Cd1 Hg1 S4 Zn2 (P1), ordering with Cm symmetry, 54% of pairs unlike | PBEsol | lattice constant a: 3.937 Å | length of lattice vector b: 6.908 Å | cell parameter along the c axis: 6.843 Å | ρ_calc: 5.404 g/cm3 | average nearest-neighbour interatomic distance: 2.373 Å
Co1 Cu4 Ru1 (P4/mmm) | r²SCAN (remark: doubtful: it includes the strain energy of another functional's geometry) | E_form: 0.72 eV/atom
zincblende BSb | r²SCAN | calculated band gap E_g: 0.86 eV
Al2 Ga1 N3 (Cm), (001) plane strained biaxially by -0.5% | MACE-MPA-0 (machine-learned potential) | strain-induced change in total energy: 0.576 meV atom⁻¹ | average in-plane stress (σ_xx + σ_yy)/2 (tensile > 0): -1.696 GPa
Co4 Ge1 Si3 (R3), (0001) plane strained biaxially by +0.75% | r²SCAN | strain-induced change in total energy: 1.571 meV atom⁻¹ | average in-plane stress (σ_xx + σ_yy)/2 (tensile > 0): 3.103 GPa
greenockite (CdS) | PET-OMat-S (machine-learned potential) | lowest optical phonon frequency at Γ (imaginary shown as negative): 44.14 1/cm
BaB2SnO6 (R-3) | PW91 | volume per atom: 13.3 Å³ per atom
antiperovskite Co3GaN | WC | near-Fermi-level density of states (DOS, window half-width ≈ 0.2 eV): 0.644 states/eV per atom | degree of spin polarisation around E_F: -20.90 % | largest single-site spin moment (m_max): 0.812 μB